## ordered Hf0.5Zr0.5O2 (space group Pc, monoclinic), Sc-for-Hf substitution paired with a Ta-for-Hf substitution, polar orthorhombic phase, Hf and Zr in alternate (001) planes, charge +1, spin 1/2, about C1 symmetry, nucleus: Ta with 7 O at 1.92 to 2.24 Å, part of the defect, 4.35 Å from the atom with the most spin
DD-PBE0 on HSE06 geometries results
remark: transition-metal guests' couplings missed their lab check; the PAW potential made test molecules' isotropic parts too large; the isotropic part lacks core polarization
isotropic part a_iso of the ¹⁸¹Ta hyperfine tensor: 1.38 MHz